Simulation summary

Q: What does DFT-PBE give for Al₂CoFeAs₂ (space group R-3m) ((11-20) biaxial strain, ε∥ = +2%, ε⊥ = 0)?
A: The N(E) within ~0.2 eV of EF is 0.766 states/eV per atom, the degree of spin polarisation around EF is -43.68 %, the maximum spin magnetic moment on a single atom is 0.666 Bohr magnetons and the mean in-plane stress (negative in compression) is 5.083 GPa.